Zn₅Te₄Se (I4̄, no. 82) was studied in DD-r2SCANH with spin-orbit coupling, where its calculated band gap Eg equals 2.22 eV. The (001) surface of LiNb₈O₁₀ (I4₁/amd, no. 141) was studied in r2SCAN meta-GGA, where its surface energy equals 0.85 J/m2.